Simulation summary

## InGa3P3As (R3m, rhombohedral)
DFT (r2SCAN) results
formation energy: -0.44 eV/atom